Li$_2$ZrTeO$_6$ (R3, No. 146) by HSE → calculated minimum direct band gap 5.34 eV, density 5.12 g/cm^3, decomposition energy (negative if stable) 1 meV/atom